{"compound": "titanium indium gallium oxide (Ti6InGaO2)", "space_group": "#38", "method": "DFT (r2SCAN)", "mean nearest-neighbour (NN) distance of indium for a coordination number of 8 [Å]": 2.838}